Simulation summary

r2SCAN predicts that AlRh$_{5}$Ti$_{4}$ (#123) has a reflectance (450 nm) of 48 %, a reflectance (550 nm) of 48 %, a reflectance (633 nm) of 51 % and a reflectance (650 nm) of 52 %.
r2SCAN predicts that La$_{6}$Si$_{2}$Bi (#71) has a formation energy of -0.67 eV per atom.